crystal, space group, case, functional, result
AlN3Sc2, I4/mmm, -, PBE, unit-cell edge length a 3.129 Å; lattice parameter c 13.07 Å
HfS2Se2Zr, Pm, "neutral H_i, 24-atom simulation cell", r²SCAN+D3(BJ), largest displacement magnitude among host-lattice atoms 0.145 Å
PtY2Zn(1 1 0) slab, P4/mmm, film 7.5 angstroms in thickness, r2SCAN, D(E) averaged from about 0.2 eV below to about 0.2 eV above E_F 0.682 states/eV per atom
Si7Ge, Cm, -, SCAN, calculated largest energy gap near the Fermi level 0.612 eV; calculated energy gap between occupied and unoccupied states 0.612 eV
AlBiO6Sc2, R3, -, PBE, formation energy from the elements -2.7 eV/atom
C3Ge2Si4Sn, Cm, "P_Ge (site 2 of 2), site fraction 1/6", PBE, unit-cell edge length a 6.040 Å; unit-cell edge length b 3.487 Å; lattice parameter c 14.90 Å; mean dopant–neighbour distance over the 4 closest atoms 2.266 Å; ΔV/V (per-atom volumes) -1.072 %
AuCuSn2, Pnnm, -, LDA, D(E) averaged from about 0.2 eV below to about 0.2 eV above E_F 0.319 states/eV per atom
Ti, P6/mmm, "(0001) surface, 12.1 Å film", LDA, D(E) averaged from about 0.2 eV below to about 0.2 eV above E_F 1.007 states/eV per atom